{"formula": "tetragonal Al5 B4 Os8 V1", "sg": "P4/mmm", "xc": "r2SCAN", "density [g/cm³]": 13.50, "cohesive energy [eV/atom]": 6.64, "states at Fermi level [per eV per atom]": 0.267}